We ran r2SCAN-L on Au substituting for Pd (site 1 of 3) in Pd4Ni2Ge2Si (Amm2) (1 in 16) and found that its density of states within about 0.4 eV of the Fermi level is 0.254 states/eV per atom. We ran HISS on Pt(Ni) in Ga8Ni4Ca (C2/m) (substituted fraction x = 1/8) and found that its density of states within about 0.4 eV of the Fermi level is 0.241 states/eV per atom. When Au(Co) in NiPdCoMn (P4_2/mmc) (substituted fraction x = 1/8) is calculated with BEEF-vdW, the density of states within about 0.4 eV of the Fermi level is 1.050 states/eV per atom, the spin polarisation near the Fermi level is -42.12 %, the net spin moment of the cell is 48.24 μB and the largest spin moment on one atom is 3.601 μB. When ZnNi8Ir2 (C2/m) is calculated with DFT-PBEsol, the density of states within about 0.4 eV of the Fermi level is 1.524 states/eV per atom. We ran DFT-r2SCAN on EuSeO3Cl (Pnma) and found that its density of states within about 0.4 eV of the Fermi level is 0.362 states/eV per atom, its spin polarisation near the Fermi level is 78.53 % and its largest spin moment on one atom is 6.033 μB. We ran DFT-r2SCAN on neutral Eu(Zn) (5-fold site) in Sn2Zn2Eu (P4/nmm) (periodic cell with 30 atoms) and found that its density of states within about 0.4 eV of the Fermi level is 0.749 states/eV per atom, its spin polarisation near the Fermi level is 68.70 %, its net spin moment of the cell is 48.64 μB and its largest spin moment on one atom is 6.977 μB. We ran WC on a neutral Ga interstitial in LaFe2Ga9 (P6/mmm) (24-atom cell) and found that its density of states within about 0.4 eV of the Fermi level is 0.354 states/eV per atom. When Ni2BaGe (P6_3/mmc) is calculated with DFT-r2SCAN, the density of states within about 0.4 eV of the Fermi level is 0.667 states/eV per atom. We ran MS-PBEl on NiZr2Si3 (Fmmm) and found that its density of states within about 0.4 eV of the Fermi level is 0.268 states/eV per atom. When neutral Sn(Pd) (site 2 of 3) in SnGa3Pd4Ca2 (P-4m2) (periodic cell with 30 atoms) is calculated with DFT-r2SCAN, the density of states within about 0.4 eV of the Fermi level is 0.424 states/eV per atom. When neutral Ga(Hf) in GaMn4Hf (F-43m) (periodic cell with 24 atoms) is calculated with DFT-PBEsol, the density of states within about 0.4 eV of the Fermi level is 1.254 states/eV per atom, the spin polarisation near the Fermi level is 18.42 %, the net spin moment of the cell is 5.986 μB and the largest spin moment on one atom is 0.804 μB. We ran HSEsol on C(N) (site 4 of 4) in Mo7TiN8 (P-6m2) (dopant: C, 3.12%) and found that its density of states within about 0.4 eV of the Fermi level is 0.341 states/eV per atom. When H(O) in eta-Cu2Ti4O (substituted fraction x = 1/4) is calculated with DFT-HSE06, the density of states within about 0.4 eV of the Fermi level is 0.348 states/eV per atom, the spin polarisation near the Fermi level is -5.44 %, the net spin moment of the cell is 10.44 μB and the largest spin moment on one atom is 0.526 μB. When a neutral La vacancy in La2AgAu3Sn4 (P-4m2) (30-atom cell) is calculated with DFT-HSE06, the density of states within about 0.4 eV of the Fermi level is 0.334 states/eV per atom. We ran DFT-r2SCAN on Al(Mg) (next to 4 Ag and 2 Mg) in Ag2Mg3Sr2 (C2/m) (substituted fraction x = 1/12) and found that its density of states within about 0.4 eV of the Fermi level is 0.517 states/eV per atom. We ran DFT-r2SCAN on Fe8N (I4/mmm) and found that its density of states within about 0.4 eV of the Fermi level is 0.446 states/eV per atom, its spin polarisation near the Fermi level is -24.63 % and its largest spin moment on one atom is 2.923 μB. In the lab, it shows an ordered moment of 2.8 μB (α'', powder, for Fe, 298 K, average over Fe sites, approximate, neutron diffraction). We ran LAK on IrZrSb (P-42m) and found that its density of states within about 0.4 eV of the Fermi level is 0.196 states/eV per atom. When Co2Fe9Mn (P4/mmm) is calculated with BEEF-vdW, the density of states within about 0.4 eV of the Fermi level is 0.958 states/eV per atom, the spin polarisation near the Fermi level is 3.17 % and the largest spin moment on one atom is 2.860 μB. We ran SOGGA11 on neutral V(Sb) (site 3 of 3) in Pd3CaSr2Sb4 (P-4m2) (periodic cell with 30 atoms) and found that its density of states within about 0.4 eV of the Fermi level is 0.424 states/eV per atom. When a neutral Pt vacancy (next to 8 Pt and 4 Rh) in Rh3Pt5 (C2) (32-atom cell) is calculated with DFT-PBEsol, the density of states within about 0.4 eV of the Fermi level is 1.541 states/eV per atom. We ran BEEF-vdW on AlCu3Ca4 (Pmm2) and found that its density of states within about 0.4 eV of the Fermi level is 0.669 states/eV per atom. We ran DFT-HSE06 on Ru2Rh (P-3m1) and found that its density of states within about 0.4 eV of the Fermi level is 0.815 states/eV per atom. We ran DFT-HSE06 on B(N) in Zr8C5N3 (R-3m) (substituted fraction x = 1/6) and found that its density of states within about 0.4 eV of the Fermi level is 0.158 states/eV per atom. We ran DFT-r2SCAN on Pt(Pd) in PdLa2Ge2 (C2/m) (substituted fraction x = 1/6) and found that its density of states within about 0.4 eV of the Fermi level is 0.536 states/eV per atom.